First-principles data

Within G0W0 from r2SCAN, lithium metaborate [#92] is found to have an offset of the lowest direct bandgap above the fundamental bandgap in one-shot GW before excitonic corrections of 0.00 eV.
Within G0W0 from r2SCAN, Be3O4Sr [#190] is found to have an offset of the lowest direct bandgap above the fundamental bandgap in one-shot GW before excitonic corrections of 0.00 eV.
Within G0W0 from r2SCAN, Ba2LuTaO6 [Fm-3m] is found to have an offset of the lowest direct bandgap above the fundamental bandgap in one-shot GW before excitonic corrections of 0.00 eV.
Within G0W0 from r2SCAN, Ca(SH)Br [P63mc] is found to have an offset of the lowest direct bandgap above the fundamental bandgap in one-shot GW before excitonic corrections of 0.00 eV.
Within G0W0 from r2SCAN, calcium silicon nitride [#122] is found to have an offset of the lowest direct bandgap above the fundamental bandgap in one-shot GW before excitonic corrections of 0.24 eV.
Within G0W0 from r2SCAN, AlCs3O3 [#12] is found to have an offset of the lowest direct bandgap above the fundamental bandgap in one-shot GW before excitonic corrections of 0.14 eV.
BClN2Sr2 [#166] was studied in G0W0 from r2SCAN, where its offset of the lowest direct bandgap above the fundamental bandgap in one-shot GW before excitonic corrections equals 0.48 eV.
Within G0W0 from r2SCAN, CsH [Cmcm] is found to have an offset of the lowest direct bandgap above the fundamental bandgap in one-shot GW before excitonic corrections of 0.07 eV.